Calculated properties

HSE06 on r2SCAN geometries gives an O atom (bonded to 1 Ga and 2 Zn; to 1 In, 1 Ga and 2 Zn without the defect; 2.61 Å from the defect) at an O vacancy holding one H (charge -1; as H on metal; the missing O was bonded to 1 Ga and 2 Zn; nearest metals Ga at 1.8 Å, Zn at 2.1 Å, Zn at 2.6 Å, In at 2.9 Å and Ga at 3.1 Å) in amorphous InGaZnO4 of low density (5.53 g/cm³) (remark: such values missed their lab check; a learned potential made the glass; the structure isn't a minimum in HSE06; it may ionize in a larger cell; metals trap two of the electrons, and in HSE06 such forms are almost never as stable as charge +1; includes a lasting rearrangement of the glass) a ¹⁷O quadrupolar coupling constant C_Q of 4.44 MHz.